Computed values

According to r²SCAN, Al diffusing by the vacancy mechanism in Ti5Si3 (P63/mcm) (Ti-site substitutional–vacancy pair, vacancy also on the Ti site) has a magnetic moment of Al (at the transition state) of 0.01 μB, a relaxation volume (at the transition state) of 0.4 Å³, a shortest Al-Ti distance (at the transition state) of 2.56 Å and a shortest Al-Si distance (at the transition state) of 2.63 Å. According to PBE0-D3(BJ), gaseous Ti(NCO)(NMe2)3 has a shortest Ti-N distance (centre to ligand) of 1.875 Å, a longest Ti-N distance (centre to ligand) of 1.958 Å, an intrinsic atomic orbital charge on the central Ti of 1.32 e and a Bader charge on the central Ti of 2.13 e. At the PBEsol on rescaled r2SCAN geometries level, a free-standing [100] NW (diameter 0.61 nm) of NiSi2 (Fm-3m) (wire stoichiometry Ni4Si8, 12 atoms in the 1D unit cell, temperature 300 K, axial current flow) (remark: not checked against measurements; partly reconstructed from the ideal cut; run without spin, though it may be magnetic) shows a ballistic conductance of 2.60 G₀, a ballistic conductance per cross-sectional area of 0.694 ×10¹⁵ S/m², a ratio to the bulk's ballistic conductance per area of 1.26 and a ratio to the bulk's conductivity (at the same constant relaxation time) of 0.570. At the DD-r2SCAN level, a Pt atom occupying a Si lattice site in 4H-SiC (P63mc) (lowest-energy configuration for each charge state) (remark: not checked against measurements) shows a lowest principal value of the elastic dipole (positive if it expands the crystal) (charge -1, Fermi level at the valence band top) of 9.9 eV, a middle principal value of the elastic dipole (positive if it expands the crystal) (charge -1, Fermi level at the valence band top) of 9.9 eV and a highest principal value of the elastic dipole (positive if it expands the crystal) (charge -1, Fermi level at the valence band top) of 15.1 eV. According to r²SCAN, an In atom (bonded to 5 O and 1 H; to 6 O without the defect; 2.13 Å from the defect) at an O vacancy holding two H (charge 0; as two H on metals; the missing O was bonded to 4 In; nearest metals In at 2.1 Å, In at 2.2 Å, In at 2.3 Å, In at 2.3 Å and In at 3.4 Å) in In-Ga-Zn oxide (amorphous, 10:1:1 metal atomic ratio) (remark: such values missed their lab check, which had only other elements; a learned potential made the glass; the sign means little, as η is near 1) has a quadrupole coupling C_Q of ¹¹⁵In of 213 MHz and a field-gradient asymmetry η of 0.91. According to transition-state theory on r2SCAN+rVV10 (no better than guessing on published processes), the initial uptake of tetrakis(dimethylamido)hafnium after the inhibitor aniline (100 Pa; a layer with a one-molecule gap in each cell wherever it stays) on pristine W(110) against a β-Si3N4(0001) surface carrying 6.0 OH and 6.0 NH groups per nm² (at 10 Pa precursor) (remark: this method missed its lab check on sticking probabilities; first steps on ideal surfaces, not a film's selectivity; the slab has a lower form; this approach missed its lab check on selectivity; uptake on W(110) may be too high) has a log10 of the uptake rate on W(110) over that on hydroxylated Si3N4 (150 °C) of 0.0, a log10 of the uptake rate on W(110) over that on hydroxylated Si3N4 (250 °C) of 0.0 and a log10 of the uptake rate on W(110) over that on hydroxylated Si3N4 (350 °C) of 0.1. According to GGA-PBEsol, the band of the bend of SiH bonded to three Si (2 modes per cell) at the reacting site after the step H2O(g) → OH* + H* (at the two atoms of one dimer (bare Si and bare Si)) on clean Si(001)-2×1 (2.4 nm² cell) (remark: not checked against measurements; the product may have lower forms) has an infrared intensity (per cell, field normal to the surface) of 0.5 km/mol. At the r2SCAN+rVV10 level, HfO2:Al,F (antipolar Pbca, Al = 6.25% of cations, F = 3.12% of anions) (fully relaxed Hf30Al2O62F2 supercell, one special quasi-random structure) shows an effective coordination number of Al of 5.8, a mean bond length of Al of 1.958 Å, an effective coordination number of Hf of 6.8, a mean bond length of Hf of 2.129 Å, an effective coordination number of O of 3.4 and a mean bond length of O of 2.117 Å.